{"formula": "AuSbO4", "sg": "C2/c, monoclinic", "xc": "DFT-r2SCAN", "mean distance from the Sb site to its 4 nearest neighbours [Å]": 1.978}